Computed values

compound & theory & q_Hirshfeld(Ga) in product 1 [e] & r_C–H (new bond in product 2) [Å] & Mayer bond order of the second product's new carbon–hydrogen bond & q_Hirshfeld(C) in product 2 [e] \\
\hline
Ga(C2H5)3 + CF3 → Ga(C2H4)(C2H5)2 + CHF3 (abstraction, gas phase) & ωB97X-D3(BJ) & 0.42 & 1.10 & 0.99 & 0.21 \\